{"formula": "monoclinic HfO2", "sg": "P21/c", "case": "Zr on Hf's site next to interstitial O, charge +1, spin 1/2, about C1 symmetry", "xc": "DD-PBE0 on HSE06 geometries", "remark": "this charge is never the stable one", "net spin magnetization summed over all Hf sites [electrons]": -0.01, "net spin magnetization summed over all O sites [electrons]": 1.03, "net spin magnetization summed over all Zr sites [electrons]": -0.01}
{"formula": "ordered Hf0.5Zr0.5O2", "sg": "Pc, #7", "case": "substitutional Ta impurity at the Hf site, polar orthorhombic, Hf–Zr ordered on alternate (001) planes, defect charge -1, spin 1, roughly C1-symmetric", "xc": "DD-PBE0 on HSE06 geometries", "net spin magnetization summed over all Hf sites [electrons]": 0.06, "net spin magnetization summed over all O sites [electrons]": 0.51, "net spin magnetization summed over all Ta sites [electrons]": 1.24, "net spin magnetization summed over all Zr sites [electrons]": 0.19}
{"formula": "zircon-type HfSiO4", "case": "Y–Y defect pair (Y_Hf–Y_Hf), charge state 0, spin S = 1, roughly C2h local symmetry", "xc": "DFT-HSE06", "net spin magnetization summed over all Hf sites [electrons]": -0.01, "net spin magnetization summed over all O sites [electrons]": 2.06, "net spin magnetization summed over all Si sites [electrons]": -0.03, "net spin magnetization summed over all Y sites [electrons]": -0.02}